Task: estimate the optB88-vdW result for Ca2FeCo3Si2P2 (space group #5) (-1.2% biaxial strain in the (001) plane).
Answer: mean density of states in a window of roughly ±0.2 eV centred on E_F 0.493 states/eV per atom, strain-induced change in total energy 3.316 meV/atom and mean in-plane normal stress in the tension-positive convention -3.073 GPa

Task: estimate the r2SCAN result for CeFe2Si2 (space group #139).
Answer: mean density of states in a window of roughly ±0.2 eV centred on E_F 1.002 states/eV per atom

Q: What does HSEsol give for Hf4Cr (space group I4/m)?
A: The mean density of states in a window of roughly ±0.2 eV centred on E_F is 0.672 states/eV per atom.

Task: estimate the WC result for GaAs (space group #194).
Answer: mean density of states in a window of roughly ±0.2 eV centred on E_F 0.433 states/eV per atom and average electron speed at the Fermi level 8.077 10⁵ m/s

Task: estimate the optB88-vdW result for ordered GaP0.25As0.25Sb0.5 (space group #160) (at 1.5 GPa).
Answer: mean density of states in a window of roughly ±0.2 eV centred on E_F 0.035 states/eV per atom

Task: estimate the HSE06 result for Cu3AuN (space group #221).
Answer: mean density of states in a window of roughly ±0.2 eV centred on E_F 0.298 states/eV per atom

Q: What does r2SCAN+SOC give for NiPt3 (space group #221) (on the lattice of TaPt3)?
A: The mean density of states in a window of roughly ±0.2 eV centred on E_F is 1.411 states/eV per atom, the largest local spin magnetic moment μ_spin is 1.072 μB and the magnitude of the largest atomic orbital magnetic moment is 0.093 μB.

Q: What does LDA (VWN) give for WC-type HfS?
A: The mean density of states in a window of roughly ±0.2 eV centred on E_F is 0.073 states/eV per atom.

Q: What does HSE06 give for HfTi2Zn (space group #123)?
A: The mean density of states in a window of roughly ±0.2 eV centred on E_F is 0.776 states/eV per atom, the average electron speed at the Fermi level is 2.875 10⁵ m/s, the modulus of rigidity (Hill average) is 64.45 GPa, the Young's modulus (Voigt–Reuss–Hill average) is 162.9 GPa, the polycrystalline Poisson's ratio ν (Hill average) is 0.264 and the longitudinal wave velocity of the polycrystalline aggregate is 5.041 km s⁻¹.

Task: estimate the r2SCAN+SOC result for PdAu4Sn (space group #12) (+2.25% biaxial strain in the (010) plane).
Answer: mean density of states in a window of roughly ±0.2 eV centred on E_F 0.331 states/eV per atom, strain-induced change in total energy 4.638 meV/atom and mean in-plane normal stress in the tension-positive convention 1.673 GPa

Task: estimate the r2SCAN+SOC result for NiGe (space group P213) (on the lattice of NiSi).
Answer: mean density of states in a window of roughly ±0.2 eV centred on E_F 0.317 states/eV per atom

Task: estimate the LDA result for Pt3Si2 (space group #166).
Answer: mean density of states in a window of roughly ±0.2 eV centred on E_F 0.524 states/eV per atom

Task: estimate the PBEsol result for LuIr (space group #194) (+1.2% uniaxial strain along [0001]).
Answer: mean density of states in a window of roughly ±0.2 eV centred on E_F 0.941 states/eV per atom, average electron speed at the Fermi level 3.588 10⁵ m/s, strain-induced change in total energy 1.148 meV/atom and axial stress under uniaxial loading (tensile positive) 1.166 GPa

Q: What does LDA give for WAl (space group #129)?
A: The mean density of states in a window of roughly ±0.2 eV centred on E_F is 0.465 states/eV per atom and the average electron speed at the Fermi level is 4.350 10⁵ m/s.

Task: estimate the PBEsol result for V2GaC (space group #166).
Answer: mean density of states in a window of roughly ±0.2 eV centred on E_F 0.598 states/eV per atom, average electron speed at the Fermi level 3.252 10⁵ m/s, modulus of rigidity (Hill average) 97.51 GPa, Young's modulus (Voigt–Reuss–Hill average) 247.9 GPa, direction-averaged Drude plasma frequency 4.056 eV and basal-plane Drude plasma energy ħω_p 3.994 eV

Q: What does rMGGAC give for SnHgBe2Te4 (space group #156)?
A: The mean density of states in a window of roughly ±0.2 eV centred on E_F is 0.307 states/eV per atom.

Q: What does HSE06 give for Zr2MoSe3Te3 (space group #156)?
A: The mean density of states in a window of roughly ±0.2 eV centred on E_F is 0.178 states/eV per atom.

Task: estimate the PBEsol result for Fe3Ga2Al (space group #123).
Answer: mean density of states in a window of roughly ±0.2 eV centred on E_F 1.089 states/eV per atom, DOS spin polarization near E_F -71.91 %, modulus of rigidity (Hill average) 97.93 GPa, Young's modulus (Voigt–Reuss–Hill average) 251.5 GPa, C11 265.9 GPa and C12 154.9 GPa

Task: estimate the r2SCAN result for LaScSe2 (space group P4/mmm) (on the lattice of YScSe2).
Answer: mean density of states in a window of roughly ±0.2 eV centred on E_F 0.604 states/eV per atom, average electron speed at the Fermi level 6.157 10⁵ m/s, direction-averaged Drude plasma frequency 5.779 eV, basal-plane Drude plasma energy ħω_p 5.792 eV, unscreened plasma frequency along c 5.751 eV and product of resistivity and electron mean free path, averaged over directions 10.51 10⁻¹⁶ Ω m²

Q: What does PBEsol give for Hf2Zr3N4 (space group #164)?
A: The mean density of states in a window of roughly ±0.2 eV centred on E_F is 0.543 states/eV per atom.

Task: estimate the rev-vdW-DF2 result for Zr2TaRh (space group P4/mmm).
Answer: mean density of states in a window of roughly ±0.2 eV centred on E_F 0.899 states/eV per atom and average electron speed at the Fermi level 3.799 10⁵ m/s

Task: estimate the HSE06 result for TaRu3Al2 (space group #123) (on the lattice of TaRu3In2).
Answer: mean density of states in a window of roughly ±0.2 eV centred on E_F 0.259 states/eV per atom

Q: What does PBEsol give for Ni3InSnSe2 (space group #166)?
A: The mean density of states in a window of roughly ±0.2 eV centred on E_F is 0.539 states/eV per atom, the modulus of rigidity (Hill average) is 39.69 GPa, the Young's modulus (Voigt–Reuss–Hill average) is 103.8 GPa, the C11 is 132.2 GPa, the C12 is 62.18 GPa and the C13 is 61.87 GPa.

Task: estimate the optB88-vdW result for BaAg2Si2 (space group I4/mmm) (+2% biaxial strain in the (110) plane).
Answer: mean density of states in a window of roughly ±0.2 eV centred on E_F 0.370 states/eV per atom, strain-induced change in total energy 6.297 meV/atom and mean in-plane normal stress in the tension-positive convention 2.265 GPa

Task: estimate the HSEsol+SOC result for TiPtPd2 (space group P4/mmm).
Answer: mean density of states in a window of roughly ±0.2 eV centred on E_F 0.199 states/eV per atom and average electron speed at the Fermi level 3.894 10⁵ m/s

Q: What does vdW-DF give for LaAuSn (space group #186) (-2% biaxial strain in the (0001) plane) (remark: doubtful: the average over energy may be far from the value at the Fermi level itself, and can even change the other way)?
A: The mean density of states in a window of roughly ±0.2 eV centred on E_F is 0.328 states/eV per atom.

Task: estimate the PBEsol result for TaNbCo (space group #69).
Answer: mean density of states in a window of roughly ±0.2 eV centred on E_F 0.859 states/eV per atom, modulus of rigidity (Hill average) 77.52 GPa, Young's modulus (Voigt–Reuss–Hill average) 208.9 GPa, direction-averaged Drude plasma frequency 3.655 eV, product of resistivity and electron mean free path, averaged over directions 12.61 10⁻¹⁶ Ω m² and polycrystalline Poisson's ratio ν (Hill average) 0.347

Task: estimate the PBEsol result for Sc3Pd2Ni (space group #123) (-2% uniaxial strain along [110]).
Answer: mean density of states in a window of roughly ±0.2 eV centred on E_F 0.632 states/eV per atom and axial stress under uniaxial loading (tensile positive) -2.411 GPa

Q: What does r2SCAN give for TaAs2 (space group #129)?
A: The mean density of states in a window of roughly ±0.2 eV centred on E_F is 0.337 states/eV per atom, the direction-averaged Drude plasma frequency is 4.775 eV, the basal-plane Drude plasma energy ħω_p is 5.505 eV, the unscreened plasma frequency along c is 2.792 eV, the product of resistivity and electron mean free path, averaged over directions is 15.79 10⁻¹⁶ Ω m² and the ab-plane ρ × λ is 12.58 10⁻¹⁶ Ω m².

Task: estimate the PBEsol result for PtS (space group R3m).
Answer: mean density of states in a window of roughly ±0.2 eV centred on E_F 0.380 states/eV per atom

Q: What does N12 give for ordered SrGa1.5Al0.5 (space group #8)?
A: The mean density of states in a window of roughly ±0.2 eV centred on E_F is 0.297 states/eV per atom.

Q: What does r2SCAN give for TiAu2 (space group #129)?
A: The mean density of states in a window of roughly ±0.2 eV centred on E_F is 0.434 states/eV per atom, the direction-averaged Drude plasma frequency is 4.067 eV, the basal-plane Drude plasma energy ħω_p is 4.587 eV, the unscreened plasma frequency along c is 2.744 eV, the product of resistivity and electron mean free path, averaged over directions is 15.18 10⁻¹⁶ Ω m² and the ab-plane ρ × λ is 11.98 10⁻¹⁶ Ω m².